| Crystal | Symmetry | Case | Functional | Remark | Hf-177 isotropic HFCC [MHz] | ¹⁷⁷Hf dipolar HFC A_dip (A∥ = A_iso + 2A_dip) [MHz] |
|---|---|---|---|---|---|---|
| HfO2 | Pca21 | hafnium-site vacancy (VHf), charge -1, spin 1/2, about C1 symmetry, nucleus: Hf with 7 O at 2.05 to 2.31 Å, 4.16 Å from the atom with the most spin | PBEsol on HSE06 geometries | the state is in doubt; the electron may be partly the host's own; the isotropic part lacks core polarization | 1.64 | 0.39 |